Calculated properties

Within RPBE, Nb3W5 [R3m] (slab: large) (remark: +0.05 eV on another face) is found to have a RPBE adsorption energy difference E_ads(N) − E_ads(O) of -0.195 eV.